compound  symmetry  system  experiment  theory  remark  result
Ra$_2$NdFeO$_5$  Ima2, orthorhombic  -  -  r²SCAN+U  4f moments left out  largest atomic moment 3.68 μB; magnetisation 0.00 T; lead of parallel spins over the best other order -6 meV per magnetic atom
Co2SiO4  Fd-3m  double counting: following, kelvin: 600  -  PBEsol+DMFT at 600 K, paramagnetic  -  gap of the paramagnet by DMFT 4.2 eV; paramagnet's largest lasting local moment along one axis by DMFT 2.9 μB; largest instantaneous local moment along one axis by DMFT 2.90 μB
V$_4$S$_3$Cl$_2$  R3m, rhombohedral  -  -  DFT-r2SCAN  -  density 3.81 g/cm³; energy above competing phases 5 meV/atom; cohesive energy 4.80 eV/atom
FeF3  Im-3  -  FeF3 (R-3c): saturation magnetisation = 0.004 T (300 K); FeF3 (pyrochlore, Fd-3m): ordered moment = 3.32 μB (for Fe, neutron diffraction)  DFT-HSE06  -  largest atomic moment 4.12 μB; magnetisation 0.00 T; lead of parallel spins over the best other order -147 meV per magnetic atom
MnNb2O7  C2/c  -  -  DFT-r2SCAN  -  volume 11.0 Å³ per atom
BaCu$_2$Te$_2$  I4/mmm, tetragonal  -  -  r²SCAN+rVV10  -  net magnetic moment 0.00 μB per atom
Ti$_2$TaTe$_6$  P$\bar{3}$1m, trigonal  -  -  r²SCAN+rVV10  -  net magnetic moment 0.00 μB per atom
CaBeGe  P4/nmm, tetragonal  -  -  DFT-PBE  -  density 3.59 g/cm³; energy above competing phases 71 meV/atom; cohesive energy 3.50 eV/atom; states at Fermi level 0.16 per eV per atom